Crystal	Space group	Functional	Result
monoclinic ZrTiGe<sub>2</sub>N<sub>5</sub>	C2/m, no. 12	r²SCAN	ρ 5.63 g/cm^3; formation energy with respect to competing phases 79 meV atom⁻¹; atomization energy per atom 5.59 eV atom⁻¹; D(E<sub>F</sub>) 0.14 per eV per atom
tetragonal CaPd<sub>4</sub>Si<sub>2</sub>	P4<sub>2</sub>/mnm, no. 136	r²SCAN	mean atomic volume 16.3 Å3/atom